Simulation summary

Crystal	Space group	System	Functional	Result
Sr2ZrSnO6	I4/m	-2.4% biaxial strain in the (100) plane, other dimensions held	HSE06@PBE	calculated band gap 6.50 eV
CuNiRh	P3m1	in the CoNiCu lattice	DFT (r2SCAN)	net moment 0.38 μB/atom
CrMnNa₂O₄	C2/c	-	PBE+U	volume 10.8 Å³/atom
CoFePt₂	P4/mmm	-	DFT (PBEsol)	energy of formation -0.13 eV/atom